formula  space group  functional  result
alpha-ZrSi  -  r2SCAN  elastic constant (C44) 83.5 GPa; elastic constant (C55) 101 GPa; elastic constant (C66) 145 GPa
Hf3Zr5N8  R-3m  r2SCAN  bulk modulus 268 GPa